Computed values

Al1 In1 N2 [P3m1, No. 156] ((0001) in-plane biaxial strain of -1%) was studied in DFT-PBE (remark: without LO-TO splitting), where its top optical phonon equals 702 cm-1.

Al1 Ga1 N2 [P3m1, No. 156] (under biaxial strain of +3% in the (0001) plane, other dimensions fixed) was studied in DFT-PBEsol, where its mean distance to the nearest neighbour equals 1.942 Å, its shortest distance from Ga to its first shell of neighbours equals 1.976 Å and its longest distance from Ga to its first shell of neighbours equals 1.984 Å.

Ga3 In1 S1 Se3 [P3m1, No. 156] was studied in DFT (LDA), where its calculated band gap equals 0.48 eV.

Within PBE+U, Au2VO3 [C2/c] is found to have an energy of formation of -1.27 eV/atom.